(10-10) AuNbS2 surface in P-6m2; PBE; E_surf: 1.02 J m-2
(100) La4AlTe3 surface in Pm-3m; r²SCAN+rVV10; E_surf: 0.65 J m-2
(331) CaAuBi surface in F-43m; PBE; E_surf: 0.66 J m-2
(0001) Ba5Al4Si4H6 surface in R-3m; r²SCAN+rVV10; E_surf: 0.39 J m-2